Relaxed structures from a DFT study of one impact of a neutral 25 eV Ar atom on a monolayer of WSe2; incident along the normal, aimed at a point 0.1 Å from the highest atom, on a line that passes 0.10 Å from Se at the top and 1.81 Å from W 1.7 Å below the top

They can include metastable forms, forms that only their symmetry keeps from distorting, and reference structures, such as a clean host or a free molecule. Many lattices were held, and may come from another functional. Learned potentials proposed many of the starting structures, and made any amorphous part.

A slab after an impact (61 Se and 31 W atoms), relaxed in r2SCAN:
92
Lattice="11.5499 -14.2893 0 6.5999 17.1471 0 0 0 17.3" pbc="T T F"
Se 9.926 -7.47 1.848
Se 13.086 3.7 1.842
Se 6.658 -7.673 1.932
Se 13.231 -7.542 1.908
Se 4.956 -4.787 1.902
Se 8.225 -4.732 1.915
Se 11.556 -4.71 1.907
Se 14.872 -4.741 1.894
Se 3.243 -1.898 1.9
Se 6.534 -1.882 1.924
Se 9.856 -1.908 1.901
Se 13.178 -1.917 1.894
Se 8.216 0.942 1.892
Se 11.496 0.901 1.903
Se 14.799 0.889 1.907
Se 4.883 0.982 1.892
Se 6.608 3.811 1.905
Se 9.88 3.789 1.908
Se 3.329 3.871 1.865
Se 11.634 6.635 1.928
Se 4.989 6.693 1.9
Se 8.297 6.665 1.898
Se 6.637 9.518 1.894
Se 9.951 9.496 1.911
Se 4.953 12.358 1.9
Se 8.273 12.352 1.912
Se 6.572 15.177 1.871
Se 11.649 -10.364 1.952
Se 16.454 3.66 1.953
Se 15.053 6.549 2.039
W 13.348 -9.41 3.597
W 10.034 -9.197 3.611
W 8.275 -6.632 3.586
W 11.56 -6.586 3.586
W 3.317 -3.827 3.568
W 6.568 -3.799 3.575
W 9.884 -3.788 3.577
W 13.215 -3.793 3.57
W 1.557 -1.097 3.576
W 11.512 -0.989 3.571
W 14.823 -0.998 3.57
W 4.862 -0.915 3.574
W 8.212 -0.944 3.572
W 16.479 1.713 3.599
W 13.128 1.846 3.583
W 6.582 1.893 3.56
W 9.86 1.875 3.57
W 3.36 2.062 3.567
W 14.633 4.471 3.61
W 11.541 4.709 3.582
W 4.968 4.788 3.567
W 8.254 4.764 3.564
W 6.647 7.623 3.563
W 9.956 7.59 3.574
W 13.296 7.563 3.595
W 3.337 7.667 3.569
W 8.286 10.448 3.568
W 4.977 10.467 3.563
W 11.592 10.456 3.577
W 6.603 13.301 3.572
W 10.436 -11.744 3.669
Se 1.138 1.238 3.91
Se 6.648 -7.661 5.241
Se 4.952 -4.781 5.245
Se 8.222 -4.72 5.244
Se 11.563 -4.697 5.248
Se 14.88 -4.739 5.239
Se 3.234 -1.904 5.249
Se 6.535 -1.877 5.223
Se 9.853 -1.903 5.246
Se 13.179 -1.92 5.245
Se 8.208 0.948 5.244
Se 11.485 0.894 5.243
Se 4.883 0.999 5.242
Se 6.609 3.809 5.221
Se 9.865 3.785 5.236
Se 11.615 6.634 5.239
Se 15.037 6.555 5.193
Se 4.995 6.694 5.229
Se 8.288 6.662 5.234
Se 6.634 9.517 5.232
Se 9.943 9.498 5.234
Se 8.273 12.348 5.227
Se 4.953 12.35 5.234
Se 11.653 -10.271 5.318
Se 13.251 -7.519 5.258
Se 9.923 -7.439 5.341
Se 14.785 0.863 5.258
Se 16.374 3.611 5.32
Se 13.055 3.688 5.339
Se 3.352 3.868 5.288
Se 6.584 15.158 5.292

A slab after an impact (61 Se and 31 W atoms), relaxed in r2SCAN:
92
Lattice="11.5499 -14.2893 0 6.5999 17.1471 0 0 0 17.3" pbc="T T F"
Se 1.667 0.954 1.776
Se 11.555 -10.5 1.956
Se 6.614 -7.618 2.035
Se 9.914 -7.627 2.016
Se 13.22 -7.618 1.997
Se 4.96 -4.762 2.018
Se 8.267 -4.767 2.023
Se 11.567 -4.763 2.02
Se 14.877 -4.76 2.023
Se 3.293 -1.903 1.952
Se 6.618 -1.905 1.995
Se 9.918 -1.905 2.018
Se 13.219 -1.904 2.019
Se 4.952 0.976 1.952
Se 8.26 0.96 2.013
Se 11.565 0.959 2.022
Se 14.863 0.955 1.995
Se 3.33 3.789 1.953
Se 6.624 3.814 2.014
Se 9.922 3.816 2.033
Se 13.223 3.817 2.019
Se 16.532 3.835 1.954
Se 4.972 6.662 2.02
Se 8.269 6.67 2.042
Se 11.566 6.672 2.039
Se 14.862 6.675 2.016
Se 6.62 9.522 2.036
Se 9.917 9.525 2.038
Se 4.978 12.386 2.014
Se 8.271 12.378 2.013
Se 6.644 15.245 1.951
W 1.667 -0.816 3.546
W 3.198 1.839 3.548
W 11.684 -12.451 3.55
W 13.217 -9.566 3.62
W 4.931 -0.931 3.617
W 16.552 1.927 3.616
W 9.93 -9.549 3.665
W 8.273 -6.673 3.692
W 11.57 -6.681 3.675
W 3.302 -3.784 3.665
W 6.607 -3.801 3.675
W 9.916 -3.809 3.684
W 13.221 -3.811 3.683
W 8.255 -0.947 3.672
W 11.568 -0.949 3.683
W 14.88 -0.941 3.673
W 6.587 1.907 3.664
W 9.909 1.905 3.689
W 13.23 1.912 3.677
W 4.954 4.736 3.666
W 8.264 4.759 3.697
W 11.579 4.762 3.698
W 14.897 4.767 3.666
W 3.317 7.609 3.678
W 6.611 7.613 3.701
W 9.918 7.623 3.708
W 13.223 7.621 3.698
W 4.972 10.488 3.692
W 8.267 10.487 3.697
W 11.564 10.491 3.698
W 6.635 13.363 3.662
Se 11.627 -10.59 5.274
Se 13.218 -7.673 5.319
Se 9.936 -7.649 5.344
Se 8.261 -4.754 5.347
Se 11.569 -4.773 5.343
Se 14.868 -4.77 5.347
Se 4.949 -4.726 5.346
Se 6.573 -1.877 5.316
Se 9.907 -1.898 5.343
Se 13.229 -1.898 5.341
Se 3.25 -1.793 5.272
Se 4.837 0.956 5.272
Se 8.232 0.953 5.339
Se 11.575 0.957 5.345
Se 14.913 0.981 5.318
Se 3.253 3.697 5.273
Se 6.592 3.793 5.344
Se 13.258 3.811 5.346
Se 16.645 3.813 5.275
Se 4.946 6.633 5.346
Se 14.895 6.657 5.346
Se 4.988 12.417 5.341
Se 8.266 12.418 5.344
Se 6.683 15.352 5.27
Se 6.621 -7.614 5.361
Se 9.92 3.805 5.358
Se 8.263 6.661 5.368
Se 11.578 6.665 5.367
Se 6.613 9.529 5.362
Se 9.916 9.538 5.368
